First-principles data

r2SCAN predicts that Ba16LaCu7TaTe7O48 [Cmmm] has a formation energy per atom of -2.16 eV per atom.
r2SCAN predicts that K2BaAl3Si3 [P63/mcm, No. 193] has a formation energy per atom of -0.21 eV per atom.
r2SCAN predicts that Mg25Te2S23 [Immm] has a formation energy per atom of -1.59 eV per atom.
r2SCAN predicts that Ti2ZnSb3 [Fmm2, No. 42] has a formation energy per atom of -0.19 eV per atom.
r2SCAN predicts that Ta2Pt2C [P-3m1] has a formation energy per atom of -0.57 eV per atom.
r2SCAN predicts that NaLaTiO4 [P4/nmm, No. 129] has a formation energy per atom of -3.24 eV per atom.
r2SCAN predicts that Hf2Ta4Rh5Ir2Sb7 [C2] has a formation energy per atom of -0.69 eV per atom.
r2SCAN gives LaPt2Si [I41/amd, No. 141] a formation energy per atom of -1.24 eV per atom.
r2SCAN gives Zr30CoIn4CBi18 [P31m, No. 157] a formation energy per atom of -0.48 eV per atom.
r2SCAN predicts that NaTaN2 [Pna21] has a formation energy per atom of -1.11 eV per atom.
r2SCAN predicts that B-type Gd2Si2O7 has a formation energy per atom of -3.44 eV per atom.
r²SCAN+rVV10 gives AgW2S4I [P2/c, No. 13] a formation energy per atom of -0.74 eV per atom.